{"compound": "Mg3Al", "space_group": "Pm-3m", "method": "r²SCAN", "shear modulus μ [GPa]": 28, "tensile modulus [GPa]": 70}
{"compound": "iron(II) nitrate", "space_group": "P2_1/c", "method": "r2SCAN+U+rVV10", "calculated E_gap [eV]": 2.1}